DFT results

Formula, Symmetry, System, Theory, Remark, Result
HfOsAs, P-62m, -, optB88-vdW, -, density of states within about 0.2 eV of the Fermi level 0.565 states/eV per atom
(010)-oriented Au3In5Sn surface, #44, 13.9 Å film, vdW-DF3-opt1, -, density of states within about 0.2 eV of the Fermi level 0.389 states/eV per atom
Hf5Ru4Zn, #123, -, rMS-RPBEl, -, density of states within about 0.2 eV of the Fermi level 0.171 states/eV per atom
YCo2BGe, #107, -, vdW-DF3-opt1, -, density of states within about 0.2 eV of the Fermi level 0.494 states/eV per atom
Cu8Sb, -, "(110) thin film, about 11 Å thick, with Au for the outermost Cu", MS1, doubtful, density of states within about 0.2 eV of the Fermi level 0.322 states/eV per atom
ZnInSn, F-43m, -, WC, doubtful, density of states within about 0.2 eV of the Fermi level 0.514 states/eV per atom; mean Fermi velocity 10.99 10⁵ m/s
(110)-oriented TaRu3Al2 surface, #123, 6.5 Å film, rVV10, doubtful, density of states within about 0.2 eV of the Fermi level 0.980 states/eV per atom
(110)-oriented LaPt surface, #225, 4.2 Å film, sX-LDA, -, density of states within about 0.2 eV of the Fermi level 0.790 states/eV per atom
(110)-oriented PtNiAl2 surface, #225, 4.2 Å film, HSE, -, density of states within about 0.2 eV of the Fermi level 0.530 states/eV per atom
(11-20)-oriented BaPd2Ge surface, #166, 6.5 Å film, rMS-RPBEl, -, density of states within about 0.2 eV of the Fermi level 0.614 states/eV per atom
(110)-oriented ordered Hf0.5Zr2.5In2 surface, #123, 4.4 Å film, r2SCAN+SOC, -, density of states within about 0.2 eV of the Fermi level 1.721 states/eV per atom
Pd6SnSb2, P-62m, "(10-10) surface, 6.4 Å film", MS-PBEl, -, density of states within about 0.2 eV of the Fermi level 0.511 states/eV per atom
(100)-oriented Y2Ag2Sn surface, #127, 3.8 Å film, HSE, -, density of states within about 0.2 eV of the Fermi level 0.560 states/eV per atom
(001)-oriented Rh4InSe8 surface, #216, 5.3 Å film, HSE, -, density of states within about 0.2 eV of the Fermi level 0.517 states/eV per atom
Cu8Ge, #139, -, GGA-PBEsol, -, density of states within about 0.2 eV of the Fermi level 0.292 states/eV per atom
(10-10)-oriented Y6GaSb2 surface, #189, 7.1 Å film, GGA-PBEsol, -, density of states within about 0.2 eV of the Fermi level 1.565 states/eV per atom
(100)-oriented In2GaTe3 surface, #139, 8.6 Å film, r²SCAN, -, density of states within about 0.2 eV of the Fermi level 0.314 states/eV per atom
(110)-oriented Ti3FeRh2 surface, #123, 8.2 Å film, HISS, -, density of states within about 0.2 eV of the Fermi level 0.573 states/eV per atom
ScInO, #166, -, v2-sregTM, -, density of states within about 0.2 eV of the Fermi level 0.343 states/eV per atom
(100)-oriented Rh3Pd surface, #139, 7.6 Å film, GGA-PBEsol, -, density of states within about 0.2 eV of the Fermi level 1.808 states/eV per atom
(11-20)-oriented Mo2Ru3Ni surface, #187, 8.2 Å film, r²SCAN, -, density of states within about 0.2 eV of the Fermi level 0.918 states/eV per atom; spin polarisation near the Fermi level -14.82 %; largest spin moment on one atom 0.761 μB
TaMo2CN2, #187, -, GAM, -, density of states within about 0.2 eV of the Fermi level 0.339 states/eV per atom
(001)-oriented Zr2IrP surface, #11, 14.1 Å film, r2SCAN+SOC, -, density of states within about 0.2 eV of the Fermi level 0.588 states/eV per atom
(10-10)-oriented Ni5Al surface, #189, 14.9 Å film, r²SCAN, -, density of states within about 0.2 eV of the Fermi level 1.032 states/eV per atom; spin polarisation near the Fermi level -54.45 %; largest spin moment on one atom 0.694 μB
TaMnTe2, #14, "ultrathin sheet, 1 layer", LDA, -, density of states within about 0.2 eV of the Fermi level 0.743 states/eV per atom; spin polarisation near the Fermi level 22.03 %; largest spin moment on one atom 0.600 μB
(100)-oriented YRh2B2C surface, #139, 5.6 Å film, LDA, -, density of states within about 0.2 eV of the Fermi level 0.400 states/eV per atom
(010)-oriented CrGa2Sb2 surface, #72, 17.5 Å film, optB86b-vdW, -, density of states within about 0.2 eV of the Fermi level 0.183 states/eV per atom; spin polarisation near the Fermi level 24.26 %; largest spin moment on one atom 2.007 μB
Ta2NbP, #63, -, r2SCAN+SOC, -, density of states within about 0.2 eV of the Fermi level 0.424 states/eV per atom
(101)-oriented Zr4CoPd surface, #124, 4.1 Å film, r²SCAN, -, density of states within about 0.2 eV of the Fermi level 1.122 states/eV per atom
Rh2CoAl, Fm-3m, -, PBEsol+SOC, -, "density of states within about 0.2 eV of the Fermi level 1.223 states/eV per atom; largest spin moment on one atom 1.948 μB; largest orbital moment on one atom, in size 0.150 μB"
Mg6Ir2Rh, -, "(0001) thin film, about 8 Å thick (on the ordered crystal's own axes), with In for the outermost Mg", optB88-vdW, -, density of states within about 0.2 eV of the Fermi level 0.276 states/eV per atom
(100)-oriented HfCu4Zn4 surface, #139, 8.4 Å film, N12, doubtful, density of states within about 0.2 eV of the Fermi level 0.340 states/eV per atom